We ran r²SCAN+SOC on the (110) CuSnSb₂ surface (#122) (6.5-Å-thick slab) and found that its surface energy is 0.58 J/m². When the (110) YHfIr₂ surface (#123) (9.1-Å-thick slab) is calculated with vdW-DF2, the surface energy is 1.20 J/m². When the (100) surface of SrPdCuAsSb (P4/nmm) (4.5 Å film) is calculated with vdW-DF3-opt1 (remark: doubtful: it includes the strain energy of another functional's geometry), the surface energy is 0.83 J/m². When the (101̄0) Ru₃CuAl₂ surface (#164) (3.6-Å-thick slab) is calculated with HSE06 (remark: doubtful: it includes the strain energy of another functional's geometry), the surface energy is 2.50 J/m². When the (100) Be₄B surface (#129) (8.3-Å-thick slab) is calculated with PET-OMAD-S (machine-learned potential), the surface energy is 2.04 J/m². We ran LDA on the (010) Bi₃AsTe₃ surface (#11) (6.5-Å-thick slab) (remark: doubtful: it includes the strain energy of another functional's geometry) and found that its surface energy is 0.47 J/m². When the (001) InI₂ surface (#52) (5.5-Å-thick slab) is calculated with r2SCAN, the surface energy is 0.04 J/m². We ran HSE06 on the (010) Ca₃Co₄Ga₂ surface (#12) (6.1-Å-thick slab) (remark: doubtful: it includes the strain energy of another functional's geometry) and found that its surface energy is 0.98 J/m².